| Crystal | Symmetry | Case | Theory | Result |
|---|---|---|---|---|
| tetragonal intermetallic La₅In₃ | #140 | - | PET-MAD-S 1.6 (machine-learned potential) | lowest zone-center optical phonon frequency (negative if imaginary) -36.10 cm⁻¹ |
| rhombohedral intermetallic NiAuSn₆(10-10) surface | #148 | 9.2 Å thin film | PBEsol | WF 4.08 eV |
| tetragonal intermetallic LaNiRuAl₂ | #129 | - | r2SCAN | average DOS within approximately ±0.4 eV of the Fermi level 0.655 states/eV per atom |
| UV2 | Fd-3m | Lu substituting for U, 1 in 8 | r2SCAN | energy of substitution 0.61 eV |
| PdF5 | C2/c | neutral F vacancy (site 3 of 3), 36-atom cell | rev-vdW-DF2 | average DOS within approximately ±0.4 eV of the Fermi level 0.876 states/eV per atom |
| Sr2Bi2O5 | Pnma | - | r2SCAN+D3(BJ)-ATM | heat of formation -2.16 eV/atom |
| rhombohedral InAsF₆(11-20) surface | #148 | 3.8 Å thin film | HISS+SOC | CBM depth below vacuum 2.87 eV |
| tetragonal BaFe₂Se₄ (barium iron selenide) | #87 | (100) face, 7.7 Å thin film | SevenNet-l3i5 (machine-learned potential) | surface energy γ 0.07 J m⁻² |